Computed values

BaCuBiTe3 [P-1, #2], titanium substituting for bismuth, 1 in every 6 substituted by r²SCAN+rVV10 -> net spin magnetic moment per cell 1 Bohr magnetons, maximum local spin moment 1.003 Bohr magnetons
Hf3Zr3C4N2 [P-3m1], neutral Hf vacancy (next to 6 C), 36-atom cell, from the pure elements by OFR2 (remark: doubtful: it includes the strain energy of another functional's geometry) -> formation energy E_f 8.16 eV
ordered Hg0.75Zn0.25S, film with its surfaces parallel to the (010) planes, roughly 8 angstroms thick, using the ordered phase's crystallographic axes, outermost sulfur atoms replaced by selenium by HSEsol -> computed minimum direct band gap 1.760 eV
Ag2BiF8 [C2/m] by rev-vdW-DF2 -> mean atomic volume 15.6 Å^3/atom
Cs2AgAuCl2Br4 [I4/mmm, #139] by PBEsol -> computed largest eigenvalue gap in the neighborhood of the Fermi level 1.123 eV, computed ε(lowest unoccupied) − ε(highest occupied) 0.601 eV
ordered Sb2S1.5Te1.5 [P2/m, #10], two-dimensional crystal, 3 ML by rMS-RPBEl -> E_vac − E_VBM 4.73 eV
PdNiP [P4/nmm, #129], (100) facet, 7.1 Å thick film by r2SCAN -> average distance from each atom to its closest neighbor 2.260 Å, slab thickness between the outermost nuclei 5.555 Å, minimum nearest-neighbour distance 2.186 Å
GaAl3P3As, film with its surfaces parallel to the (11-20) planes, roughly 10 angstroms thick, using the ordered phase's crystallographic axes, outermost arsenic atoms replaced by nitrogen by HSE06 -> computed Eg 2.55 eV
alpha-Nb2C [Pnma, #62], tantalum substituting for niobium (site 2 of 2), 1 in every 16 substituted by HSE06 -> ΔE_sub -0.12 eV
phenacite-type Ge3N4, nickel substituting for germanium, with 8.33% nickel by r²SCAN+rVV10 -> net spin magnetic moment per cell 4 Bohr magnetons, maximum local spin moment 1.854 Bohr magnetons
K2Cu3Se4O12 [P-1], Cl substituting for O (site 5 of 6), 1 in 24 by HISS (remark: doubtful) -> computed largest eigenvalue gap in the neighborhood of the Fermi level 1.131 eV
PbTi2O5 [Pmmn, #59], (100) facet, 9.3 Å thick film by r2SCAN -> electron affinity (EA) 2.80 eV
In4GaAlP6 [P3m1], As substituting for P (site 4 of 6), 1 in 18 by HSE06@PBE -> computed ε(lowest unoccupied) − ε(highest occupied) 1.419 eV
LaRhNiAl2 [P4/nmm], (100) surface, 4.3 Å film by BEEF-vdW (remark: doubtful: it includes the strain energy of another functional's geometry) -> surface energy γ 1.25 J/m^2
ScRh2Si [I4/mmm], (100) surface, 4.1 Å film by r2SCAN -> average distance from each atom to its closest neighbor 2.502 Å, slab thickness between the outermost nuclei 2.529 Å, minimum nearest-neighbour distance 2.487 Å
Ba2ZnO2Cl2 [C2/m, #12], antimony substituting for zinc, 1 in every 6 substituted by HSE06 -> ΔE_sub 2.53 eV